First-principles data

crystal, system, functional, remark, BE(Hf 4f7/2) relative to E_vac of the surface prior to adsorption (single-line experimental calibration) [eV]
"hydroxylated monoclinic HfO2(-111), with 2.3 terminal OH and 2.3 bridging OH per nm²", "surface Hf atom (bonded to 6 O, and to Cl of the adsorbate; 1.5 Å below the adsorbate-free surface's top heavy atom) beside intact adsorbed GeCl4, coverage 0.76 per nm²", HSE06 ΔSCF on r²SCAN+rVV10 geometries, "its lab check passed, but had no case like this; its calibration, in a metal, may not carry over; at best metastable, as a reacted form is lower; less sure for a transition metal in a compound", 21.64
hydroxyl-covered MgO(111) bearing 13.1 bridge-bonded OH per nm², "Hf atom (bonded to 4 N, and to O of the surface) of intact adsorbed Hf(NMe2)4, at a coverage of 1.09/nm²", HSE06 ΔSCF on r²SCAN+rVV10 geometries, "its lab check passed, but had no case like this; its calibration, in a metal, may not carry over; less sure for a transition metal in a compound", 18.75